Simulation summary

According to rev-vdW-DF2, an isolated sheet of CaHI (calcium hydride iodide) (P4/nmm) (N = 3 layers) has an ionization energy of 6.44 eV.

According to r²SCAN+D3(BJ), tetragonal cesium strontium chloride (100) (15.5 Å thick) has an ionization energy of 7.10 eV.

At the r²SCAN+D3(BJ)-ATM level, GaAl₃N₃As (11-20) (P3m1) (4.9 Å thick) shows an ionization energy of 5.01 eV.

At the HSE06 level, the (010) surface of CsK2CdF5 (Immm) (9.6 Å film) shows an ionization energy of 7.76 eV.

According to HSE06, Na₄InBr₅ (001) (I4/m) (12.2 Å thick) has an ionization energy of 5.62 eV.

According to HSE06, the (11-20) surface of Pb2CdSnTe4 (R3m) (4.5 Å film) has an ionization energy of 5.26 eV.

According to r2SCAN, K₂PdS₂ (100) (Pbam) (10.2 Å thick) has an ionization energy of 3.79 eV.

At the MS0 level, LiCrSe₂ (10-10) (P-3m1) (9.5 Å thick) shows an ionization energy of 5.77 eV.